We ran PBEsol ΔSCF on r²SCAN+rVV10 geometries on a surface Zr atom (bonded to 6 O, and to Cl of the adsorbate; 1.1 Å below the adsorbate-free surface's top heavy atom) beside the adsorbed product of the step O-H* + AlMe2Cl → O-AlMeCl* + CH4 on surface-hydroxylated m-ZrO₂(001) (7.5 OH_br/nm²) (0.93 nm⁻² coverage) (remark: its lab check passed, but had no case like this; its calibration, in a metal, may not carry over; the product may have lower forms; less sure for a transition metal in a compound) and found that its BE(Zr 3d5/2) relative to E_vac of the surface prior to adsorption (single-line experimental calibration) is 186.25 eV. When a Zr atom (in C6H18N3Zr; bonded to 3 N, and to 2 N of the surface) of the adsorbed product of the step N-Zr(NEtMe)3* + NH3 → N-Zr(NH2)(NEtMe)2* + HNEtMe (earlier: Zr(NEtMe)4 binds at N-H and loses NEtMe as HNEtMe) on NH₂- and NH-covered beta-phase Si₃N₄(0001) (6.0 and 6.0 per nm², respectively) (0.67 nm⁻² coverage) is calculated with PBEsol ΔSCF on r²SCAN+rVV10 geometries (remark: its lab check passed, but had no case like this; its calibration, in a metal, may not carry over; the product may have lower forms; less sure for a transition metal in a compound), the BE(Zr 3d5/2) relative to E_vac of the surface prior to adsorption (single-line experimental calibration) is 183.87 eV.